First-principles data

Pt-Pd-Mg compound PtPdMg$_{2}$ (space group C2/m, monoclinic); PET-OMAD-S (machine-learned potential); lowest optical phonon frequency at Γ (imaginary shown as negative) 88.34 cm-1
α-NaAlO2 (space group R-3m), +2.4% biaxial strain in the (0001) plane, other dimensions held; PBE; lowest optical phonon frequency at Γ (imaginary shown as negative) 177.9 cm-1; orientationally averaged electronic relative permittivity ε$_{r}$,∞ 3.033; n$_{avg}$ (long-wavelength limit, mean over directions) 1.742; birefringence (n$_{e}$ − n$_{o}$) -0.081; vs experiment: unstrained NaAlO2 (Pna21): refractive index = 1.566 (at 589 nm)
ordered ZnS$_{0.5}$Se$_{0.5}$ (space group P3m1, trigonal), under biaxial strain of +2% in the (0001) plane, other dimensions fixed; r2SCAN; lowest optical phonon frequency at Γ (imaginary shown as negative) 65.55 cm-1
ordered Ge$_{0.5}$Si$_{0.5}$O$_{2}$ (space group Cmmm, orthorhombic), uniaxial [010] strain of +3%; PBE; lowest optical phonon frequency at Γ (imaginary shown as negative) 183.7 cm-1; orientationally averaged electronic relative permittivity ε$_{r}$,∞ 4.008
barium bismuth niobium oxide Ba$_{2}$BiNbO$_{6}$ (space group P4/mmm, tetragonal); SevenNet-l3i5 (machine-learned potential); lowest optical phonon frequency at Γ (imaginary shown as negative) -196.7 cm-1
anatase TiO$_{2}$ (space group I4$_{1}$/amd, tetragonal), applied [110]–[001] shear of +3%; PBEsol (remark: doubtful: the differences between the cells may be largely numerical noise or rounding); lowest optical phonon frequency at Γ (imaginary shown as negative) 139.3 cm-1
Ge (space group Ia-3), at 3 GPa; Tersoff (force field); lowest optical phonon frequency at Γ (imaginary shown as negative) 112.2 cm-1
LiHTa$_{2}$O$_{6}$ (space group R3, rhombohedral); PBE; lowest optical phonon frequency at Γ (imaginary shown as negative) -1435 cm-1
Bh CoPt (space group P$\bar{6}$m2, hexagonal); MACE-MPA-0 (machine-learned potential); lowest optical phonon frequency at Γ (imaginary shown as negative) 133.7 cm-1
L12-ordered Fe$_{3}$Pt, biaxial ε$_{∥}$ = -1%, (001) plane; CHGNet 0.3.0 (machine-learned potential); lowest optical phonon frequency at Γ (imaginary shown as negative) -60.02 cm-1
PbFCl-type CaFCl; r2SCAN; lowest optical phonon frequency at Γ (imaginary shown as negative) 147.1 cm-1
Bi$_{4}$AsO$_{4}$I (space group C2/m, monoclinic); PBEsol; lowest optical phonon frequency at Γ (imaginary shown as negative) -27.54 cm-1